Simulation summary

## ZnO (space group P63mc) with 1.39% Mo occupancy of the Zn sites (5.9×10²⁰ Mo atoms per cm³), periodic array of neutral dopants, at the undoped r2SCAN lattice, site symmetry 3m, no spin-orbit coupling
TASK on r²SCAN geometries results
remark: not checked against measurements
mean energy of the second-lowest minority-spin molybdenum d level in the conduction band above the valence band maximum: 4.75 eV
lower band edge of the second-lowest Mo d minority-spin level in the CB above the VB edge: 4.55 eV
upper edge of the second-lowest minority-spin Mo d level in the conduction band relative to the VBM: 5.15 eV
electron occupancy of the next-to-lowest minority-spin Mo d level lying in the conduction band: 0.0 %
Mo site share of the second-lowest spin-minority Mo d resonance in the conduction band: 47 %